Sr2Cu2Au in No. 12 was studied in r2SCAN meta-GGA, where its colour CIELAB (L*) equals 78, its colour CIELAB (a*) equals 1, its colour CIELAB (b*) equals 4 and its colour CIELAB (C*) equals 5.

CaCu6Al6 in No. 71 was studied in r2SCAN meta-GGA, where its colour CIELAB (L*) equals 81, its colour CIELAB (a*) equals 1, its colour CIELAB (b*) equals 0.00 and its colour CIELAB (C*) equals 1.